Computed values

With DFT-PBEsol, we obtain for rhombohedral FeGaO₆Sb₂ (R3) (remark: doubtful: the k-points may have missed a band edge, or a crossing of bands) a harmonic mean of the directional hole effective masses of 2.029 m_0.
With DFT-r2SCAN, we obtain for beta-CK₂O₃ (under uniaxial strain of +1.5% in the [010] direction) (remark: doubtful) a harmonic mean of the directional hole effective masses of 4.720 m_0.
With DFT (LDA), we obtain for ZnO (F-43m) (+1.5% biaxial strain in the (111) plane) a harmonic mean of the directional hole effective masses of 0.384 m_0, a strain energy E_s of 4.093 meV atom⁻¹ and an average in-plane stress (tensile positive) of 3.780 GPa. Measurements on unstrained ZnO (wurtzite, P63mc) find a hole mass of 0.59 m_e (single value).
Calculations on monoclinic AlGaLa₂Se₆ (C2/m) with SCAN yield a harmonic mean of the directional hole effective masses of 0.402 m_0.
Calculations on monoclinic CdMgO₆Zn₄ (Cm) with vdW-DF2 yield a harmonic mean of the directional hole effective masses of 0.631 m_0.
Calculations on ilmenite-type MgO₃Ti (-2% (0001) biaxial strain) with DFT-PBE (remark: doubtful) yield a harmonic mean of the directional hole effective masses of 1.742 m_0.
Calculations on rhombohedral AlGa₂LuO₆ (R3) (uniaxial ε_[0001] = +2%, ε_⊥ = 0) with DFT-r2SCAN yield a harmonic mean of the directional hole effective masses of 2.153 m_0.
Calculations on trigonal B₂NP (P3m1) with DFT-r2SCAN yield a harmonic mean of the directional hole effective masses of 0.310 m_0, a polycrystalline shear modulus in the Voigt-Reuss-Hill approximation of 194.1 GPa, a Hill Young's modulus E_H of 451.9 GPa, a C11 of 464.7 GPa and a C12 of 103.7 GPa.
With PBEsol+D3(BJ), we obtain for rhombohedral CMgSeSi (R3m) (remark: doubtful: the gap is so narrow that the bands may be inverted) a harmonic mean of the directional hole effective masses of 0.463 m_0.
With DFT-PBEsol, we obtain for rhombohedral ILuPTl (R3m) a harmonic mean of the directional hole effective masses of 0.455 m_0.
With TPSS, we obtain for rhombohedral KLiO₆Ta₂ (R32) a harmonic mean of the directional hole effective masses of 1.952 m_0.
Calculations on Ga5AlP6 (Cm) (+3% biaxial strain in the (001) plane) with DFT-PBEsol yield a harmonic mean of the directional hole effective masses of 0.275 m_0, a strain energy E_s of 16.84 meV atom⁻¹ and an average in-plane stress (tensile positive) of 4.406 GPa.